DFT results

Calculations on S2SnSr (P21/c) with r²SCAN+rVV10 yield a volume of 25.9 Å³/atom.